Simulation summary

α-aluminum oxide (R-3c), C_O, charge 0, spin 1, about C2 symmetry, nucleus: Al with 5 O at 1.86 to 1.99 Å and 1 C at 1.94 Å, 1.94 Å from the atom with the most spin, mean of 2 alike | PBEsol on HSE06 geometries (remark: the isotropic part lacks core polarization) | ²⁷Al Fermi contact coupling A_iso: 2.87 MHz | ²⁷Al anisotropic hyperfine constant b (A∥ = a + 2b): 3.34 MHz
aluminum nitride (AlN), N_Al, charge -3, spin 1/2, about C1 symmetry, nucleus: Al with 4 N at 1.83 to 1.90 Å, 3.64 Å from the atom with the most spin | DD-PBE0 on HSE06 geometries (remark: the isotropic part lacks core polarization) | ²⁷Al Fermi contact coupling A_iso: 5.00 MHz | ²⁷Al anisotropic hyperfine constant b (A∥ = a + 2b): 0.47 MHz